DFT (LDA) gives TiPtS₂Se₂ (P3̄m1, no. 164) an average DOS within approximately ±0.2 eV of the Fermi level of 0.246 states/eV per atom.
PW91 predicts that Sc₂MnS₄Cl₂ (I4/mmm, no. 139) has a magnetic moment of 0.33 μB/atom.
PBE+D3(BJ) predicts that CdI2-type HfS₂ (biaxially strained by -3.6% in the (0001) plane, cell otherwise fixed) has a lowest zone-centre optic mode frequency (negative when imaginary) of 155.5 cm-1, an orientationally averaged electronic relative permittivity εr,∞ of 10.94 and an orientationally averaged refractive index in the long-wavelength limit of 3.308. Experiment gives unstrained HfS2 (CdI2 type, P-3m1) an electronic permittivity of 5.3 (in the basal plane, 298 K, infrared reflectance). Experiment gives unstrained HfS2 (P-3m1) a refractive index of 2.49.
PET-OMat-S (machine-learned potential) predicts that YAlN2 (P-3m1) has a V/N of 11.6 A^3/atom.